| Crystal | Space group | Case | Theory | Mean distance to the nearest neighbour [Å] | Height between the outermost atoms [Å] | Mean spacing of the layers [Å] |
|---|---|---|---|---|---|---|
| HfZrS4 | P2/m, #10 | 2D sheet, 2-layer | PBE+D3(BJ) | 2.545 | 8.688 | 5.768 |